Calculations on NaTbSe2 (space group R-3m) with GW (G0W0@r²SCAN) (remark: 4f levels left out) yield a theoretical least direct gap of 4.31 eV, a quasiparticle weight at valence top of 0.78 and a quasiparticle weight at conduction bottom of 0.80.
Calculations on Na3 S2 Se2 Ta1 (space group Fmm2, #42) with HSE06 hybrid DFT yield a theoretical least direct gap of 2.68 eV, a theoretical band gap with spin-orbit coupling of 2.65 eV and a theoretical least direct gap with spin-orbit coupling of 2.65 eV.